Simulation summary

## low-cristobalite SiO2(101) carrying 4.9 single (Q³) SiOH groups per 100 Å², reaction O-H* + AlMe2(OiPr) → O-AlMe2* + iPrOH (first ligand exchange), A_cell = 1.63 nm²
transition-state theory on r²SCAN+rVV10 results
remark: this method missed its lab check on barriers; the products lie above the transition state
log10 of the rate constant of crossing the barrier in s⁻¹ (from the adsorbed state, 100 °C): 10.9
log10 of the rate constant of crossing the barrier in s⁻¹ (from the adsorbed state, 200 °C): 11.2
log10 of the rate constant of crossing the barrier in s⁻¹ (from the adsorbed state, 300 °C): 11.4
log10 of the rate constant of crossing the barrier in s⁻¹ (from the adsorbed state, 400 °C): 11.6

## clean GaAs (110) facet, reaction Be (adatom) + Ga (top layer) → Be (top layer) + Ga (adatom) (an adatom's exchange into the top layer), in-plane supercell area 1.35 nm²
transition-state theory on RPBE//r²SCAN+rVV10 results
remark: not checked against measurements
log10 of the rate constant of crossing the barrier in s⁻¹ (400 °C): 11.2
log10 of the rate constant of crossing the barrier in s⁻¹ (550 °C): 11.5
log10 of the rate constant of crossing the barrier in s⁻¹ (700 °C): 11.7

## aminated monoclinic HfO2(001), with 3.8 bridging NH2 and 3.8 bridging OH per nm², etch step *Hf + *OH + HF(g) + H2O(g) → *Hf-F + H2O(g) + H2O(g) (HF turning OH into H2O, with H2O as the proton's relay), 1.06 nm² cell
transition-state theory on ωB97M-V//r²SCAN+rVV10 results
remark: not checked against measurements; a barrierless path may exist; the products lie above the transition state; the surface is metastable, as it has a lower form
log10 of the rate constant of crossing the barrier in s⁻¹ (from the adsorbed state, 25 °C): 10.3
log10 of the rate constant of crossing the barrier in s⁻¹ (from the adsorbed state, 250 °C): 11.1
log10 of the rate constant of crossing the barrier in s⁻¹ (from the adsorbed state, 600 °C): 11.5

## Si(001) 2×1 surface, H-terminated away from the reaction site, with one Ge atom immediately beneath the site, reaction Si2H6(g) → SiH3* + SiH3* (dissociative adsorption) at the two atoms of one dimer (bare Si and bare Si), in-plane supercell area 2.36 nm²
transition-state theory on r²SCAN+rVV10 results
remark: this method missed its lab check on barriers
log10 of the rate constant of crossing the barrier in s⁻¹ (from the adsorbed state, 800 °C): 10.1
log10 of the rate constant of crossing the barrier in s⁻¹ (from the adsorbed state, 1000 °C): 10.4

## Mo(110) surface, no adsorbates or surface termination groups, reaction W(CO)5* → W(CO)4* + CO* (further dissociation; following W(CO)6 → W(CO)5* + CO*; the grafted W is bonded to four Mo of the surface), in-plane supercell area 1.12 nm²
transition-state theory on r²SCAN+rVV10 results
remark: not checked against measurements; the products lie above the transition state
log10 of the rate constant of crossing the barrier in s⁻¹ (from an intermediate, 100 °C): 6.4
log10 of the rate constant of crossing the barrier in s⁻¹ (from an intermediate, 200 °C): 7.9
log10 of the rate constant of crossing the barrier in s⁻¹ (from an intermediate, 300 °C): 8.8
log10 of the rate constant of crossing the barrier in s⁻¹ (from an intermediate, 400 °C): 9.5

## GaN(0001)-2×2, N adatom structure, H-covered, reaction B(C2H5)3(g) + H* → B(C2H5)2* + C2H6(g) (exchange with a surface group; the molecule's C atom bonds to the surface group's H atom, and the rest of the molecule stays on the surface) at a surface N adatom, in-plane supercell area 1.05 nm²
transition-state theory on HSE06-D3(BJ)//r²SCAN+rVV10 results
remark: not checked against measurements; a higher saddle may lie on the way
log10 of the rate constant of crossing the barrier in s⁻¹ (from an intermediate, 700 °C): 5.0
log10 of the rate constant of crossing the barrier in s⁻¹ (from an intermediate, 900 °C): 6.3
log10 of the rate constant of crossing the barrier in s⁻¹ (from an intermediate, 1100 °C): 7.3

## LaF3(0001) slab, ligand transfer F* + BCl3 → Cl* + BFCl2, which hands Cl to a top La atom (originally bonded to 9 F), 1.33 nm² slab cell
transition-state theory on ωB97M-V//r²SCAN+rVV10 results
remark: r2SCAN+rVV10 missed its lab check on barriers; the products lie above the transition state
log10 of the rate constant of crossing the barrier in s⁻¹ (from the adsorbed state, 150 °C): 7.3
log10 of the rate constant of crossing the barrier in s⁻¹ (from the adsorbed state, 250 °C): 8.3
log10 of the rate constant of crossing the barrier in s⁻¹ (from the adsorbed state, 350 °C): 9.0

## clean Si0.75Ge0.25(001)-(2×1) strained to Si (−1.0%), reaction SiH3CH3(g) → SiH2CH3* + H* (dissociative adsorption; SiH2CH3 goes to the Ge atom and H to the Si atom) at the two atoms of one dimer (bare Si and bare Ge), in-plane supercell area 2.36 nm²
transition-state theory on r²SCAN+rVV10 results
remark: this method missed its lab check on barriers; one random arrangement of the alloy
log10 of the rate constant of crossing the barrier in s⁻¹ (from the adsorbed state, 800 °C): 10.4
log10 of the rate constant of crossing the barrier in s⁻¹ (from the adsorbed state, 1000 °C): 10.8

## H-covered Si(110), reaction Si3H8(g) + H* → SiH3* + Si2H6(g) (exchange with a surface group; the molecule's Si atom gives one of its own H atoms to the leaving group, and takes the surface's) at a surface Si atom, 1.25 nm² cell
transition-state theory on ωB97M-V//r²SCAN+rVV10 with a CCSD(T) cluster correction results
remark: not checked against measurements
log10 of the rate constant of crossing the barrier in s⁻¹ (from the adsorbed state, 800 °C): 3.4
log10 of the rate constant of crossing the barrier in s⁻¹ (from the adsorbed state, 1000 °C): 4.8

## β-Si3N4(0001) terminated with 6.0 NH2 and 6.0 NH groups per nm², reaction N-H* + SiHCl3 → N-SiCl3* + H2 (first ligand exchange), A_cell = 1.50 nm²
transition-state theory on r²SCAN+rVV10 results
remark: this method missed its lab check on barriers
log10 of the rate constant of crossing the barrier in s⁻¹ (from the adsorbed state, 300 °C): 1.6
log10 of the rate constant of crossing the barrier in s⁻¹ (from the adsorbed state, 400 °C): 3.1

## a-Al2O3 with 7.2 F/nm², ligand transfer F* + AlCl(CH3)2 → CH3* + AlFCl(CH3), which hands CH3 to a top Al atom (originally bonded to 2 O and 2 F), 1.11 nm² slab cell
transition-state theory on HSE06-D3(BJ)//r²SCAN+rVV10 results
remark: r2SCAN+rVV10 missed its lab check on barriers; a higher saddle may lie on the way; one patch of a glass that a learned potential made; the products lie above the transition state; the surface is metastable, as it has a lower form
log10 of the rate constant of crossing the barrier in s⁻¹ (from the adsorbed state, 150 °C): -0.2
log10 of the rate constant of crossing the barrier in s⁻¹ (from the adsorbed state, 250 °C): 2.2
log10 of the rate constant of crossing the barrier in s⁻¹ (from the adsorbed state, 350 °C): 3.9

## OH-covered wurtzite ZnO(0001) with 5.6 bridging OH groups per nm², reaction O-H* + SnI4 → O-SnI3* + HI (first ligand exchange), in-plane supercell area 1.08 nm²
transition-state theory on ωB97M-V//r²SCAN+rVV10 results
remark: r2SCAN+rVV10 missed its lab check on barriers; the polar slab has an unscreened field
log10 of the rate constant of crossing the barrier in s⁻¹ (from an intermediate, 100 °C): -19.4
log10 of the rate constant of crossing the barrier in s⁻¹ (from an intermediate, 200 °C): -12.7
log10 of the rate constant of crossing the barrier in s⁻¹ (from an intermediate, 300 °C): -8.3
log10 of the rate constant of crossing the barrier in s⁻¹ (from an intermediate, 400 °C): -5.2